Crystal; Space group; System; Functional; Remark; Result; measured
Sc2CoAg; P4/mmm, no. 123; -; DFT-r2SCAN; doubtful; total magnetic moment per atom 0.17 μB/atom; -
GaAl3PAs3; Pm, no. 6; -; DFT-PBEsol; -; formation enthalpy -0.43 eV/atom; -
Ga2AlBi3; Pmm2, no. 25; on the lattice of Ga2AlSb3; DFT-r2SCAN; -; D(E) averaged from about 0.4 eV below to about 0.4 eV above EF 0.044 states/eV per atom; -
CsRbCa2As2; P4mm, no. 99; -; DFT-r2SCAN; -; V/N 36.2 Å3/atom; -
KClF2; R-3m, no. 166; -; DFT-PBEsol; without LO-TO splitting; highest optical phonon frequency at Γ 461 1/cm; -
TaV2W3; Amm2; -; DFT-r2SCAN; -; "electron-phonon mass enhancement parameter λ 0.472; electronic MFP λe (T = 300 K) 7.484 nm"; -
Ga2NP; R3m, no. 160; -3% biaxial strain in the (0001) plane; DFT-HSE06; -; computed energy band gap 0.00 eV; -
Ta4AlW5; P4/mmm, no. 123; +1% biaxial strain in the (001) plane; EAM (force field); -; "strain energy per atom 3.305 meV atom⁻¹; ⟨σ∥⟩ (tension positive) 3.155 GPa"; -
Ca2Zn3O5; R-3m; -; DFT-r2SCAN; -; V/N 11.2 Å3/atom; -
wurtzite MgSe; -; +2% biaxial strain in the (0001) plane; DFT-r2SCAN; -; "lattice parameter a 4.307 angstrom; c lattice constant 6.686 angstrom; ρ 3.194 g cm⁻³; average nearest-neighbor distance ⟨dNN⟩ 2.587 angstrom; minimum first-shell distance around Se 2.587 angstrom; d_max from Se to its first coordination shell 2.599 angstrom"; "unstrained MgSe (hexagonal, P63mc): a = 4.145, c = 6.723 Å; unstrained MgSe (rock salt, Fm-3m): density = 4.21 g/cm³"
Ca2YS3; P-3m1, no. 164; -3% uniaxial strain along [0001]; DFT (LDA); -; V/N 20.6 Å3/atom; -
Sn7Ge; Cm, no. 8; -; DFT-r2SCAN; -; "D(E) averaged from about 0.4 eV below to about 0.4 eV above EF 0.085 states/eV per atom; mixing energy relative to Ge and Sn in the P63/mmc structure 26.37 meV atom⁻¹"; -
InAgSSe; R-3m, no. 166; -; DFT-HSE06; -; V/N 23.9 Å3/atom; -
RbAgC2; P4/mmm, no. 123; -; DFT-r2SCAN; -; static εr 5.6; -
Ir2B3; P63/mmc, no. 194; -; DFT (LDA); -; formation enthalpy -0.14 eV/atom; -
Sb2SSeTe; P21/m, no. 11; -; MACE-MPA-0+D3(BJ) (machine-learned potential); -; lowest zone-center optical phonon frequency (negative if imaginary) 49.93 1/cm; -
CaSnS2; P4/mmm, no. 123; +3% biaxial strain in the (001) plane, other dimensions held; DFT (LDA); -; "strain energy per atom 20.09 meV atom⁻¹; ⟨σ∥⟩ (tension positive) 4.366 GPa"; -
Mg2Co3Ga; R-3m, no. 166; -; DFT-HSE06; -; computed energy band gap 0.00 eV; -
RbCdSb; P63/mmc, no. 194; -; DFT-r2SCAN; -; formation enthalpy -0.52 eV/atom; -
Co4Ni2Pt3; C2/m, no. 12; -; optB86b-vdW; doubtful: it includes the strain energy of another functional's geometry; mixing energy relative to Ni2Pt and Co2Pt in the P-3m1 structure -4.677 meV atom⁻¹; -
Hf2RuCu; Fm-3m, no. 225; +1.6% uniaxial strain along [110]; WC; -; "D(E) averaged from about 0.2 eV below to about 0.2 eV above EF 0.747 states/eV per atom; average band velocity magnitude at EF 3.732 10⁵ m/s"; -
Zn4Hg3S6Se; R3m, no. 160; at 1 GPa; optB88-vdW; -; V/N 23.2 Å3/atom; -
CdHgS2; P3m1, no. 156; +2.4% biaxial strain in the (0001) plane; Stillinger-Weber (force field); -; "strain energy per atom 10.90 meV atom⁻¹; ⟨σ∥⟩ (tension positive) 2.839 GPa"; -
Cd3Hg3Se5Te; P3m1, no. 156; -1.5% biaxial strain in the (10-10) plane, other dimensions held; HISS; -; "computed direct band gap 0.325 eV; strain energy per atom 5.371 meV atom⁻¹; ⟨σ∥⟩ (tension positive) -1.987 GPa"; -